PBEsol run on NbPt₃ in Pm3̄m finished: formation enthalpy = -0.54 eV per atom